First-principles data

At the r2SCAN+rVV10 level, BiTbTe3 (space group R3m, no. 160) shows a heat of formation of -0.95 eV per atom.